DFT results

[hybrid DFT (HSE06)] alpha-MoO3 (space group Pnma), B on Mo's site (remark: this charge state isn't settled): nearest-neighbour B–O distance, charge state +3 = 1.35 angstrom, Δr(B) from the lattice site, q = +3 = 1.46 angstrom